- NiZr5Sb3 (No. 193): DFT-r2SCAN (remark: metallic, and in good metals electrons carry most of the heat) B/G 1.82, longitudinal sound velocity v_L 5.22 km/s, transverse wave speed c_T 2.94 km/s, average sound velocity 3.27 km/s, characteristic Debye temperature Θ 355 K, κ_L,min 0.82 W/(m K)
- Ga2In2Ca3 (No. 12): DFT-r2SCAN (remark: metallic, and in good metals electrons carry most of the heat) B/G 1.52, longitudinal sound velocity v_L 4.32 km/s, transverse wave speed c_T 2.56 km/s, average sound velocity 2.83 km/s, characteristic Debye temperature Θ 280 K, κ_L,min 0.58 W/(m K)
- PrRb2Cl5 (No. 62): r²SCAN+rVV10 B/G 1.83, longitudinal sound velocity v_L 3.31 km/s, transverse wave speed c_T 1.86 km/s, average sound velocity 2.07 km/s, characteristic Debye temperature Θ 200 K, κ_L,min 0.41 W/(m K)
- Au2YLaGe2 (No. 156): DFT-r2SCAN (remark: metallic, and in good metals electrons carry most of the heat) B/G 2.01, longitudinal sound velocity v_L 4.04 km/s, transverse wave speed c_T 2.21 km/s, average sound velocity 2.46 km/s, characteristic Debye temperature Θ 260 K, κ_L,min 0.59 W/(m K)
- C13H12AgN3O3 (No. 2): r²SCAN+rVV10 B/G 3.16, longitudinal sound velocity v_L 3.66 km/s, transverse wave speed c_T 1.73 km/s, average sound velocity 1.94 km/s, characteristic Debye temperature Θ 273 K, κ_L,min 0.88 W/(m K)
- Au2NiMg4 (No. 166): DFT-r2SCAN (remark: metallic, and in good metals electrons carry most of the heat) B/G 2.31, longitudinal sound velocity v_L 4.12 km/s, transverse wave speed c_T 2.16 km/s, average sound velocity 2.41 km/s, characteristic Debye temperature Θ 274 K, κ_L,min 0.68 W/(m K)
- SrIrAl6 (P4/mmm): DFT-r2SCAN (remark: metallic, and in good metals electrons carry most of the heat) B/G 1.73, longitudinal sound velocity v_L 5.66 km/s, transverse wave speed c_T 3.24 km/s, average sound velocity 3.60 km/s, characteristic Debye temperature Θ 396 K, κ_L,min 0.92 W/(m K)
- Cu2HgSnTe3Se (Cm): r²SCAN+rVV10 B/G 2.68, longitudinal sound velocity v_L 3.49 km/s, transverse wave speed c_T 1.74 km/s, average sound velocity 1.96 km/s, characteristic Debye temperature Θ 191 K, κ_L,min 0.42 W/(m K)